With DD-r2SCAN, we obtain for Va_{N}–Ge_{Si} in β-Si₃N₄ (ground-state structure at each charge state q) (remark: its two charges lie on unlike sites or axes; not checked against measurements) a transition level ε(0/+1) measured from the VBM of 3.20 eV, a d(E_T − E_V)/dp, +1/0 level of -4 meV/GPa and a pressure coefficient of the (+1/0) transition level relative to the conduction band, as depth below the CBM of 18 meV/GPa.

With DFT-HSE06, we obtain for the point defect Br_{N} in zinc blende BN (remark: the host's gap may be too narrow) a transition level ε(+1/+2) measured from the VBM of 4.55 eV, a transition level ε(+1/+2) measured down from the CBM of 1.24 eV, a transition level ε(0/+1) measured from the VBM of 5.00 eV and a transition level ε(0/+1) measured down from the CBM of 0.79 eV.

Calculations on the point defect Na_{Al} in monoclinic ordered Sc₀.₁₂₅Al₀.₈₇₅N [Cm] (ordered alloy, Wyckoff position 2a, coordinated by 4 N at an average distance of 1.91 Å) with DD-RSH-CAM (remark: a charge may not be stable) yield a transition level ε(0/+1) measured from the VBM of 1.45 eV and a transition level ε(0/+1) measured down from the CBM of 4.55 eV.

With DFT-HSE06, we obtain for the point defect Li_{C} in cubic C [Fd-3m] (spin-polarized, total moment 2 μB at charge state +1 and 3 μB at charge state 0) (remark: the spin is unsure) a transition level ε(0/+1) measured from the VBM of 0.97 eV and a transition level ε(0/+1) measured down from the CBM of 4.33 eV.